DFT results

compound	space group	method	remark	result
CaLa₂PdO₆	P2₁/c	r2SCAN	-	hole mass (along b) 2.7 m_e; hole mass (at 21° from c) 3.6 m_e; hole mass (at 21° from the normal to the bc plane) 4.9 m_e
AgCu₆VMo₅O₂₄	P1	r2SCAN+U	-	electrons per atom (filled shells, Ag 4d) 9.8; band centre from the valence band top (filled shells, Ag 4d) -1.79 eV; electrons per atom (filled shells, Cu 3d) 9.1; band centre from the valence band top (filled shells, Cu 3d) -4.28 eV; electrons per atom (filled shells, V 3d) 2.9; band centre from the valence band top (filled shells, V 3d) -3.95 eV
CaInBr3	Cmcm	r2SCAN+rVV10	-	field gradient Vzz (Ca) 0.58 ×10²¹ V/m²; field gradient's asymmetry (Ca) 0.92; quadrupole coupling size (Ca) 0.572 MHz; highest NQR line (Ca) 0.111 MHz; field gradient Vzz (In) 1.57 ×10²¹ V/m²; field gradient's asymmetry (In) 1
Sr2SnSb4	P-4m2	r2SCAN+rVV10	-	mean interband ε2 from 800 to 2500 nm 9.5
Ru₅Al₄Sn	P4/mmm	r2SCAN	-	states at the Fermi level per eV per atom of its element (Ru 4d) 1.14; states at the Fermi level per eV per atom of its element (Al 3p) 0.15; states at the Fermi level per eV per atom of its element (Sn 5s) 0.009; states at the Fermi level per eV per atom of its element (Sn 5p) 0.11
Ca2Rh2Si	C2/c	r2SCAN	-	nearest neighbours (Rh–Si) 2.35 Å; nearest neighbours (Ca–Rh) 2.98 Å
ZrTi2Pd9	P4/mmm	r2SCAN	-	field gradient Vzz (Ti) 0.03 ×10²¹ V/m²
Zr₅Si₃S	P6₃/mcm	r2SCAN	-	theoretical band gap 0.00 eV
Na₃Cr₃VSe₈	R-3m	r2SCAN	-	electrons per atom (filled shells, Cr 3d) 4.7; band centre from the Fermi level (filled shells, Cr 3d) -2.25 eV; electrons per atom (filled shells, V 3d) 3.6; band centre from the Fermi level (filled shells, V 3d) -1.97 eV; electrons per atom (filled shells, Se 4p) 4.8; band centre from the Fermi level (filled shells, Se 4p) -2.78 eV
Ta₅CuS	F-43m	r2SCAN	-	nearest neighbours (Ta–S) 2.42 Å; nearest neighbours (Ta–Cu) 2.65 Å; nearest neighbours (Ta–Ta) 2.84 Å
BaScTe₃	C2/m	r2SCAN+rVV10	-	hole mass (along b) 0.59 m_e; hole mass (along c) 0.64 m_e; hole mass (normal to the bc plane) 7.0 m_e
Mg2Pt3Al	P-3m1	r2SCAN	-	reflectance (450 nm) 59 %; reflectance (550 nm) 55 %; reflectance (633 nm) 63 %; reflectance (650 nm) 65 %
CaRh₂Zn₂B	P4/mmm	r2SCAN	-	colour CIELAB (L*) 72; colour CIELAB (a*) 1; colour CIELAB (b*) 3; colour CIELAB (C*) 3
MnFeAl₂	P4/mmm	r2SCAN	metallic, and in good metals electrons carry most of the heat	bulk over shear modulus 1.56; longitudinal sound speed 6.58 km/s; transverse sound speed 3.87 km/s; mean sound speed 4.29 km/s; Debye temperature 538 K; minimum lattice thermal conductivity 1.4 W/(m K)
Ba3Fe2PtO9	P63mc	r2SCAN+U	-	shear modulus 62.6 GPa; Young's modulus 161 GPa; Poisson ratio 0.29; density 7.23 g/cm³; hydrostatic bulk modulus 127 GPa; universal anisotropy index 0.24
HfNb₃Mn₄	P4/mmm	r2SCAN	-	colour CIELAB (L*) 83; colour CIELAB (a*) -1; colour CIELAB (b*) -1; colour CIELAB (C*) 2
LaY₂Ni₆	P6/mmm	r2SCAN	-	electrons per atom (filled shells, Ni 3d) 8.9; band centre from the Fermi level (filled shells, Ni 3d) -2.07 eV
YNiIn₆	P4/mmm	r2SCAN	-	nearest neighbours (Ni–In) 2.68 Å; nearest neighbours (In–In) 2.74 Å; nearest neighbours (Y–In) 3.40 Å
TiFeP	P-62m	r2SCAN	-	nearest neighbours (Fe–P) 2.31 Å; nearest neighbours (Ti–P) 2.53 Å
SnSbBS4	P21	r2SCAN+rVV10	-	electron mass (along b) 0.44 m_e; electron mass (at 12° from the normal to the ab plane) 0.45 m_e; electron mass (at 12° from a) 1.6 m_e
Sr₂CdRhO₆	P2₁/c	r2SCAN	-	electron effective mass 6.20 m_e
KCuSbBr6	C2	r2SCAN+rVV10	-	volume 32.7 Å³/atom
C₁₀H₇N₃O	P-1	r2SCAN+rVV10	-	nearest neighbours (H–N) 1.02 Å; nearest neighbours (C–H) 1.08 Å; nearest neighbours (C–N) 1.16 Å; nearest neighbours (C–O) 1.35 Å; nearest neighbours (C–C) 1.39 Å
K2Sc2As2O	I4/mmm	r2SCAN	-	nearest neighbours (Sc–O) 2.18 Å; nearest neighbours (Sc–As) 2.83 Å; nearest neighbours (K–O) 3.04 Å
Cu7O4(TeO4)2(SO4)2	P-1	r2SCAN	-	magnetisation 0.030 T; spin polarisation at Fermi level 100 %
CaGa₂VO₆	C2/c	r2SCAN+U	-	largest spin moment within a sphere 0.74 μB
TlS	R-3m	r2SCAN+rVV10	-	colour CIELAB (L*) 65; colour CIELAB (a*) 0.00; colour CIELAB (b*) -10; colour CIELAB (C*) 10
CeGdAl₂O₆	Imm2	r2SCAN+U	-	electrons per atom (filled shells, Ce 5d) 1.2; band centre from the valence band top (filled shells, Ce 5d) -5.23 eV; electrons per atom (filled shells, Ce 4f) 1.2; band centre from the valence band top (filled shells, Ce 4f) -0.40 eV; electrons per atom (filled shells, Gd 5d) 1.2; band centre from the valence band top (filled shells, Gd 5d) -5.15 eV
La₅ZnSi₂	I4/mcm	r2SCAN	-	shear modulus 20.2 GPa; Young's modulus 52.4 GPa; Poisson ratio 0.30; density 5.86 g/cm³; hydrostatic bulk modulus 41.1 GPa; universal anisotropy index 0.56
Li(O2)4	R-3m	r2SCAN	-	field gradient Vzz (Li) -0.11 ×10²¹ V/m²; field gradient's asymmetry (Li) 0.00; quadrupole coupling size (Li) 0.107 MHz; highest NQR line (Li) 0.053 MHz
ZnN₄H₈Cl₂	C2/m	r2SCAN+rVV10	-	elastic constant (C46) 3.3 GPa
Y2MgAg6	C2/m	r2SCAN	-	absorption of a small sphere in water (400 to 700 nm) 22 μm²/μm³; absorption of a small sphere in water (700 to 1350 nm) 7.6 μm²/μm³